hybrid DFT (HSE06) gives MgLuNO [P4/mmm] a lattice parameter a of 3.273 Å, a unit-cell parameter c of 4.461 Å, a density ρ of 7.969 g/cc, a mean nearest-neighbor separation of 2.230 Å and an avg. distance from Lu to its 6 NNs of 2.286 Å.
DFT (r2SCAN) gives Co7Al11Ge [P1] (middle pair) a lattice parameter a of 7.411 Å, a unit cell dimension b of 8.239 Å, a unit-cell parameter c of 8.692 Å and a shortest Ge···Ge pair distance d_min of 3.325 Å.
DFT (r2SCAN) predicts that Ti4Co3Pd [R-3m] has a lattice parameter a of 4.302 Å and a unit-cell parameter c of 21.04 Å.
DFT-PBEsol predicts that As substituting for Ge in LaFe3Ge2 [P63/mmc] (1 in 12) has a lattice parameter a of 3.997 Å, a unit-cell parameter c of 13.92 Å, an average bond length at the dopant site (4 nearest neighbors) of 2.351 Å and a per-atom volume change ΔV/V_0 of -0.326 %.
hybrid DFT (HSE06) predicts that Sb substituting for Ta in Ta2O5 [Pmmn] (6.25% Sb) has a lattice parameter a of 3.838 Å, a unit cell dimension b of 12.99 Å, a unit-cell parameter c of 3.856 Å, an average bond length at the dopant site (6 nearest neighbors) of 1.975 Å and a per-atom volume change ΔV/V_0 of -0.244 %.
DFT (r2SCAN) gives Ti4TaCo3 [P4/mmm] a lattice parameter a of 2.995 Å, a unit-cell parameter c of 12.50 Å, a density ρ of 8.137 g/cc, a mean nearest-neighbor separation of 2.594 Å and an avg. distance from Ta to its 8 NNs of 2.849 Å.
DFT (r2SCAN) predicts that SnGe7 [R3] has a lattice parameter a of 10.13 Å and a unit-cell parameter c of 6.045 Å.
DFT (r2SCAN) predicts that TiRuAl2 [F-43m] has a lattice parameter a of 6.117 Å.